First-principles data

Calculations on sodium scandium iron oxide (NaSc2FeO6) (space group R-3) with r²SCAN yield a net magnetic moment μ of 0.3 μ_B/atom.